Computed values

With r2SCAN+rVV10, we obtain for monoclinic Bi8Al15RuAs8 in #5 a shear modulus of 31 GPa and a Young's modulus of 79 GPa.
With GGA-PBEsol, we obtain for orthorhombic InHf3N in #63 a shear modulus of 83 GPa and a Young's modulus of 210 GPa.
With r²SCAN, we obtain for orthorhombic In2RhPr in #63 a shear modulus of 29 GPa and a Young's modulus of 79 GPa.
Calculations on Fe7Co24Ge in Pm-3m with r²SCAN yield a shear modulus of 69 GPa and a Young's modulus of 186 GPa.
With r2SCAN+U, we obtain for triclinic V2Cu3Bi4O14 in #2 a shear modulus of 32 GPa and a Young's modulus of 82 GPa.
Calculations on Ir2Ga in Pnma with r²SCAN yield a shear modulus of 107 GPa and a Young's modulus of 285 GPa.
Calculations on orthorhombic NiSeO3 in #62 with r2SCAN+U yield a shear modulus of 65 GPa and a Young's modulus of 165 GPa.
Calculations on hexagonal FeZr6Te2 in #189 with r²SCAN yield a shear modulus of 60 GPa and a Young's modulus of 154 GPa.
With r²SCAN, we obtain for L12 Fe3Ge a shear modulus of 74 GPa and a Young's modulus of 194 GPa.
With r²SCAN, we obtain for orthorhombic TiSc in #57 a shear modulus of 42 GPa and a Young's modulus of 104 GPa.
With r²SCAN, we obtain for trigonal AuNiSb2 in #164 a shear modulus of 28 GPa and a Young's modulus of 77 GPa.
Calculations on ThAs in Fm-3m with LDA yield a shear modulus of 51 GPa and a Young's modulus of 133 GPa.